DFT results

With r²SCAN+D3(BJ), we obtain for a free-standing 2D crystal of HfZrS2Se2 (space group C2/m) (1L) a conduction band minimum below the vacuum level of 5.1 eV.
Calculations on Ba3NiO4 (space group R-3c) with HSE06 yield a calculated max. energy gap near E_F of 3.530 eV, a calculated highest occupied to lowest unoccupied eigenvalue gap of 3.530 eV and a maximum site-projected spin moment of 1.516 μB.
Calculations on Ca2MnSnSe4 (space group P2/m) with LDA yield a maximum site-projected spin moment of 4.281 μB.
With PET-OMat-S (machine-learned potential), we obtain for Sr4Pd2LiCuAs4 (space group Imm2) a volume per atom of 24 Å3/atom.
Calculations on a free-standing 2D crystal of KSnFBr2 (space group P2_1/m) (1L) with HSE06+D3 yield a cleaving energy of 0.2 J m-2.
With rev-vdW-DF2, we obtain for a neutral Se-site vacancy (site 2 of 2) in Pt3S2Se2Te2 (space group P3m1) (pure-element reservoirs, 36-atom supercell) a defect formation energy of 1.9 eV.
Calculations on a (11-20)-oriented surface of InAuCuBi (space group P3m1) (t_film = 8.7 Å) with HSE06 yield an electronic DOS in a window of about ±0.2 eV centered on the Fermi energy of 0.472 states/eV per atom.
Calculations on GaSn7Si6Ge10 (space group P1) (closely spaced dopants) with r2SCAN yield a lattice parameter a of 10.71 Å, a cell parameter along the b axis of 10.71 Å, a lattice parameter c of 10.97 Å and a closest separation of the Ga atom pair of 2.441 Å.
Calculations on a (110)-oriented surface of Co4ZnAl5 (space group P4/mmm) (t_film = 8.0 Å) with PBEsol yield a vacuum work function of 4.8 eV.
With rev-vdW-DF2, we obtain for a free-standing 2D crystal of Hf2ZrSe4Te2 (space group Cm) (1L) a formation enthalpy of -1.1 eV per atom.
With PBEsol, we obtain for a (100)-oriented surface of NbNiAl2 (space group I-4m2) (t_film = 7.5 Å) an electronic DOS in a window of about ±0.2 eV centered on the Fermi energy of 0.903 states/eV per atom.
With PBEsol, we obtain for a (110)-oriented surface of Sc4GeO8 (space group C2/m) (t_film = 8.9 Å) an E_vac − E_VBM of 5.5 eV.
With PBEsol, we obtain for Ga substituting for Ge in CaGeTe2 (space group Pm) (1 in 8) a calculated max. energy gap near E_F of 0.495 eV and a calculated highest occupied to lowest unoccupied eigenvalue gap of 0.000 eV.
Calculations on AcCuTeO6 (space group P312) with BEEF-vdW yield a calculated energy gap of 0.5 eV.
Calculations on La-site Ce in anti-ThCr2Si2-type La2BiO2 (25% Ce doping) with PBEsol (remark: doubtful: the average over energy may be far from the value at the Fermi level itself, and can even change the other way) yield an electronic DOS in a window of about ±0.4 eV centered on the Fermi energy of 1.312 states/eV per atom.
Calculations on Ir-site As in A15 V3Ir (site fraction 1/8) with PBEsol yield an electronic DOS in a window of about ±0.4 eV centered on the Fermi energy of 0.839 states/eV per atom.
Calculations on Se-site Sb (next to 2 Hg and 2 Zn) in CdHg2Zn2Se5 (space group F222) (site fraction 1/15) with HSE06 yield a calculated max. energy gap near E_F of 0.570 eV and a calculated highest occupied to lowest unoccupied eigenvalue gap of 0.000 eV.
With SG4, we obtain for a neutral Ga-on-Hf antisite in Hf3Zr7Ga3Sb3 (space group P-62m) (32-atom cell, from the pure elements) (remark: doubtful: it includes the strain energy of another functional's geometry) a defect formation energy of 1.6 eV.
Calculations on ordered Pt3Si0.75Ge0.25 (space group P-42m) with PET-OMat-S (machine-learned potential) yield an ω_max(Γ) of the simulation cell of 399.9 cm⁻¹.
With r2SCAN, we obtain for Ta-site Zr in Hf2TaMoSi2 (space group Pmc2_1) (site fraction 1/4) an electronic DOS in a window of about ±0.4 eV centered on the Fermi energy of 0.330 states/eV per atom.
Calculations on N-site P (site 1 of 2) in ScHf5N6 (space group C2/m) (site fraction 1/18) with HSE06 yield a substitution energy of 3.4 eV.
With HSE06, we obtain for V4NiGa (space group Cmmm) (remark: doubtful: it includes the strain energy of another functional's geometry) a formation enthalpy of -0.3 eV per atom.
Calculations on BeCdSe2 (space group Pna2_1) with HSE12s yield a calculated min. direct gap of 2.910 eV.
With AM05, we obtain for a (11-20)-oriented surface of ordered Mg0.5Hg0.5I (space group R-3m) (t_film = 8.2 Å) (remark: doubtful: the cells may differ in a second way, such as a distortion that only some of them made, so their differences needn't come from the stated change) a conduction band minimum below the vacuum level of 2.0 eV.